hcp Y (space group #194), substitutional tantalum (TaY), 1 out of 36 | DFT-PBEsol | DOS near E_F (about ±0.4 eV) 1.598 states/eV per atom
CsCl-type MnPd | r2SCAN+SOC (remark: not the ground state) | DOS near E_F (about ±0.4 eV) 0.403 states/eV per atom | maximum spin magnetic moment on a single atom 4.148 Bohr magnetons | maximum absolute local orbital moment 0.024 Bohr magnetons; vs measured: MnPd (CuAuI type, P4/mmm): ordered moment 4.4 μB (for Mn, 298 K, neutron diffraction)